- mercury(II) molybdate (HgMoO4) (C2/c), +0.8% uniaxial strain along [100]: LAK calculated direct band gap 2.873 eV